Calculated properties

[HSE06] GePdTi in No. 157, manganese at the titanium position (MnTi), site fraction 1/9 (remark: doubtful: the cell isn't fully relaxed): ΔE_sub = 0.86 eV
[r2SCAN] AgZn₂Zr in No. 123, aluminum at the zinc position (AlZn), site fraction 1/16: ΔE_sub = -0.33 eV
[r2SCAN+rVV10] Sr2HfPt4Ge3 in C222, Co substituting for Pt (site 1 of 3), 1 in 12 (remark: doubtful: it includes the strain energy of another functional's geometry): ΔE_sub = 0.81 eV
[optB88-vdW] thortveitite-type Sc2Ge2O7 in C2/m, Nb substituting for Ge, 1 in 6 (remark: doubtful: it includes the strain energy of another functional's geometry): ΔE_sub = -2.46 eV